Simulation summary

1. Ti₄Ru₈SnGe₃ in Pm3̄m, cubic: PET-MAD-S 1.6 (machine-learned potential) shear modulus (Hill average) 121.8 GPa, Young's modulus (Hill average) 304.7 GPa, highest zone-centre vibration of the computed cell 338.6 cm⁻¹, energy of mixing from TiRu2Ge and TiRu2Sn in the Fm-3m structure 5.837 meV/atom, Poisson's ratio (Hill average) 0.251, longitudinal speed of sound in a polycrystal 6.122 km/s
2. BeHg₃S₄ in I4̄2m, tetragonal, (100) surface, t_film = 11.2 Å: hybrid DFT (HSE06) surface energy 0.52 J/m2
3. TaTe₂ in Cm, monoclinic: rev-vdW-DF2 density of states within about 0.4 eV of the Fermi level 0.629 states/eV per atom
4. TaW5Mo6 in Immm: EAM (force field) (remark: without LO-TO splitting) top optical phonon 252 cm-1
5. Ti4CN3 in Cmmm: hybrid DFT (HSE06) density of states within about 0.4 eV of the Fermi level 0.288 states/eV per atom
6. Au₃AgSn₃ in R3̄, rhombohedral: PET-OMat-S (machine-learned potential) energy of formation -0.12 eV/atom
7. MgScNi in Cmcm, (001) surface, 5.7 Å film: mBEEF work function 3.65 eV
8. K₂NaSbO₄ in I4̄, tetragonal: hybrid DFT (HSE06) mean electron mass 0.49 m_e
9. Cd₂ZnSeTe₂ in Cmc2₁, orthorhombic, (100) surface, t_film = 6.6 Å: hybrid DFT (HSE06) electron affinity 3.55 eV
10. In₅N₃P₂ in Cm, monoclinic, indium-site mercury (site 3 of 5), 1 of 15 replaced: AM05 density of states within about 0.4 eV of the Fermi level 0.128 states/eV per atom
11. Ca₃Zn₂Si₄ in C2/m, monoclinic, (010) surface, t_film = 8.2 Å: HSE12s density of states within about 0.2 eV of the Fermi level 0.310 states/eV per atom
12. W3MoC4 in P-6m2, (11-20) surface, 7.2 Å film: DFT-PBEsol (remark: doubtful) density of states within about 0.2 eV of the Fermi level 0.380 states/eV per atom
13. thortveitite-type Sc2Ge2O7 in C2/m, Cd substituting for Sc, 1 in 6: r2SCAN+D3(BJ)-ATM net spin moment of the cell 1 μB, largest spin moment on one atom 0.155 μB
14. Mg₃S₂Se in Cc, monoclinic, neutral antisite selenium on the magnesium sublattice (site 1 of 3), 48 atoms per supercell, pure elements as reference: DFT (r2SCAN) defect formation energy 5.04 eV
15. TiMo₂RuN₄ in P3̄m1, trigonal: DFT-PBEsol volume 9.7 Å³/atom
16. Hg2Be3Se3Te2 in Cm: M06-2X onset of strong absorption (10 per μm) 4.398 eV, reflectance at 589 nm 17.76 %, refractive index at 589 nm 2.457, extinction coefficient at 589 nm 0.000, refractive index at 193 nm 2.719, extinction coefficient at 193 nm 1.125
17. BaCaZnN₂ in I4mm, tetragonal: mTASK calculated band gap 1.71 eV
18. Si₂CSn in Fmm2, orthorhombic, (100) surface, t_film = 5.5 Å: hybrid DFT (HSE06) calculated band gap 0.76 eV
19. GeF₂ in P2₁2₁2₁, orthorhombic, germanium-site tin, doped with 12.5% tin: vdW-DF-cx calculated widest gap near the Fermi level 3.979 eV, calculated gap between filled and empty levels 3.979 eV
20. Ti₆PdIn in Pm3̄, cubic, palladium-site platinum, 1 of 4 replaced: MACE-MPA-0 (machine-learned potential) substitution energy -1.28 eV
21. HfTiMoPd in P4mm, tetragonal, neutral molybdenum-site vacancy, supercell size: 32 atoms: DFT (r2SCAN) mean outward shift of the defect site's first shell of neighbours -0.028 Å, largest shift of a host atom 0.049 Å
22. YTiCu₂Pd₄ in Pmm2, orthorhombic: DFT (LDA) density of states within about 0.4 eV of the Fermi level 0.570 states/eV per atom
23. TiNi₅ in Cmmm, orthorhombic: EAM (force field) shear modulus (Hill average) 69.45 GPa, Young's modulus (Hill average) 181.8 GPa, Poisson's ratio (Hill average) 0.309, longitudinal speed of sound in a polycrystal 5.582 km/s, transverse speed of sound in a polycrystal 2.936 km/s, elastic Debye temperature 430.3 K
24. HfNb₄N₅ in I4/m, tetragonal: r2SCAN+SOC energy of formation -1.35 eV/atom